Calculated properties

Task: estimate the r2SCAN result for Na3Sc2PuSe6 (No. 12).
Answer: effective density of valence states at 300 K 1e+20 per cm³, distance to the next valence band of its spin 0.00 eV and distance to the valence top of the other spin 0.89 eV